First-principles data

[r2SCAN+rVV10] Ba4Pt2Br (R-3m): width of hyperbolic range = 0.22 eV, mean interband ε2 from 800 to 2500 nm = 15
[r2SCAN meta-GGA] Ti2TaP2 (P4/mbm): width of hyperbolic range = 0.00 eV, mean interband ε2 from 800 to 2500 nm = 44
[r2SCAN meta-GGA] C14 ZrOs2: width of hyperbolic range = 0.00 eV, mean interband ε2 from 800 to 2500 nm = 66
[r2SCAN meta-GGA] YNi2Si (P6_3/mmc): width of hyperbolic range = 0.00 eV, mean interband ε2 from 800 to 2500 nm = 19
[r2SCAN meta-GGA] Sr5Ir2Ga5 (C2/m): width of hyperbolic range = 0.00 eV, mean interband ε2 from 800 to 2500 nm = 32
[r2SCAN meta-GGA] CrMn2Zn (P4/mmm): width of hyperbolic range = 0.00 eV, mean interband ε2 from 800 to 2500 nm = 23
[r2SCAN meta-GGA] Sr4Ag3Al (Pmm2): width of hyperbolic range = 0.00 eV, mean interband ε2 from 800 to 2500 nm = 31
[r2SCAN meta-GGA] Sr2In7Si (P-4m2): width of hyperbolic range = 0.00 eV, mean interband ε2 from 800 to 2500 nm = 30
[r2SCAN meta-GGA] Ca2PdPt3Al4 (P-4m2): width of hyperbolic range = 0.00 eV, mean interband ε2 from 800 to 2500 nm = 50
[r2SCAN meta-GGA] Sc2TiNiCu2Al3 (Amm2): width of hyperbolic range = 0.01 eV, mean interband ε2 from 800 to 2500 nm = 36
[r2SCAN meta-GGA] Ni8GaP2 (P-1): width of hyperbolic range = 0.00 eV, mean interband ε2 from 800 to 2500 nm = 43
[r2SCAN meta-GGA] Ni7GaSb2 (I4/mmm): width of hyperbolic range = 0.00 eV, mean interband ε2 from 800 to 2500 nm = 58
[r2SCAN meta-GGA] Ti6V7 (R-3m): width of hyperbolic range = 0.00 eV, mean interband ε2 from 800 to 2500 nm = 54
[r2SCAN meta-GGA] SrCuIn (P21/m): width of hyperbolic range = 0.00 eV, mean interband ε2 from 800 to 2500 nm = 24
[r2SCAN meta-GGA] Ca2IrPd3Ga4 (P-4m2): width of hyperbolic range = 0.00 eV, mean interband ε2 from 800 to 2500 nm = 50
[r2SCAN meta-GGA] BaAg2In (P63/mmc): width of hyperbolic range = 0.00 eV, mean interband ε2 from 800 to 2500 nm = 27
[r2SCAN meta-GGA] Y3Ni2Ru (P4/mmm): width of hyperbolic range = 0.00 eV, mean interband ε2 from 800 to 2500 nm = 37
[r2SCAN meta-GGA] Ba2CuAu4Ga3 (P-4m2): width of hyperbolic range = 0.00 eV, mean interband ε2 from 800 to 2500 nm = 32
[r2SCAN meta-GGA] ZrTaNb2 (P4/mmm): width of hyperbolic range = 0.00 eV, mean interband ε2 from 800 to 2500 nm = 37
[r2SCAN meta-GGA] SrAgSn4 (P21/m): width of hyperbolic range = 0.00 eV, mean interband ε2 from 800 to 2500 nm = 67
[r2SCAN meta-GGA] Ca2PdCuSb2 (P-6m2): width of hyperbolic range = 0.45 eV, mean interband ε2 from 800 to 2500 nm = 8.0
[r2SCAN meta-GGA] In8Se (I4/mmm): width of hyperbolic range = 0.00 eV, mean interband ε2 from 800 to 2500 nm = 84
[r2SCAN meta-GGA] CaPdSn4 (P2_1/m): width of hyperbolic range = 0.00 eV, mean interband ε2 from 800 to 2500 nm = 59
[r2SCAN+rVV10] SrPt2SnBi (P2_1/m): width of hyperbolic range = 0.00 eV, mean interband ε2 from 800 to 2500 nm = 37
[r2SCAN meta-GGA] Bi2HfF11 (Ibam): width of hyperbolic range = 0.55 eV, mean interband ε2 from 800 to 2500 nm = 2.6
[r2SCAN meta-GGA] Sc4NiPd2Zn (R-3m): width of hyperbolic range = 0.00 eV, mean interband ε2 from 800 to 2500 nm = 17
[r2SCAN meta-GGA] ScMgAg (Pnma): width of hyperbolic range = 0.00 eV, mean interband ε2 from 800 to 2500 nm = 48
[r2SCAN meta-GGA] CuSnP2 (I-42d): width of hyperbolic range = 0.00 eV, mean interband ε2 from 800 to 2500 nm = 13
[r2SCAN meta-GGA] Zr4Rh (Cc): width of hyperbolic range = 0.00 eV, mean interband ε2 from 800 to 2500 nm = 57
[r2SCAN meta-GGA] YIrZn (Cmcm): width of hyperbolic range = 0.00 eV, mean interband ε2 from 800 to 2500 nm = 33
[r2SCAN meta-GGA] Sc2Zr (Cmcm): width of hyperbolic range = 0.00 eV, mean interband ε2 from 800 to 2500 nm = 27
[r2SCAN meta-GGA] LaScAu4Zn2 (R-3m): width of hyperbolic range = 0.00 eV, mean interband ε2 from 800 to 2500 nm = 41